DFT results

With HSE06 (partly with r2SCAN force constants) + T-matrix and Boltzmann transport, we obtain for an Au substitutional on Si in 4H-carborundum (4H polytype, 1×10²⁰ cm⁻³ neutral defects on hexagonal Si sites, 3 unpaired electrons each) (remark: the same calculation in r2SCAN missed its lab check; leaves out scattering by the defect's spin or reorientation; from a small supercell, whose images affect the defect strongly) a mean phonon-defect scattering rate from the force-constant change alone (2 THz) of 0.12 ns⁻¹, a mean phonon-defect scattering rate from the force-constant change alone (3 THz) of 0.71 ns⁻¹, a mean phonon-defect scattering rate from the force-constant change alone (4 THz) of 2.8 ns⁻¹, a mean phonon-defect scattering rate from the force-constant change alone (6 THz) of 42 ns⁻¹, a mean phonon-defect scattering rate from the force-constant change alone (8 THz) of 140 ns⁻¹ and a mean phonon-defect scattering rate from the force-constant change alone (12 THz) of 85 ns⁻¹.

Calculations on a Cr substitutional on Ga in beta-gallia (space group C2/m) (uncharged, at the octahedral gallium position, 3 unpaired e⁻, 1×10²⁰ defects per cm³) with r2SCAN + T-matrix and Boltzmann transport (remark: this method missed its lab check; leaves out scattering by the defect's spin or reorientation) yield a mean phonon-defect scattering rate from the force-constant change alone (1.5 THz) of 0.13 ns⁻¹, a mean phonon-defect scattering rate from the force-constant change alone (2 THz) of 0.48 ns⁻¹, a mean phonon-defect scattering rate from the force-constant change alone (3 THz) of 2.0 ns⁻¹, a mean phonon-defect scattering rate from the force-constant change alone (4 THz) of 12 ns⁻¹ and a mean phonon-defect scattering rate from the force-constant change alone (6 THz) of 17 ns⁻¹.